Calculated properties

Compound; System; Theory; Remark; Energy relative to the bulk rutile (P42/mnm) phase and free NH3 at 0 K [meV per cation]
free-standing (100)-cut membrane of rutile-structured TiO2 (P42/mnm) comprising 6 cationic layers; 2 by 2 cell, each surface having taken up 1 NH3 for every 54 Å²; LDA on r2SCAN+rVV10 geometries; "not checked against measurements; these methods wrongly put other TiO2 phases below rutile"; 163.9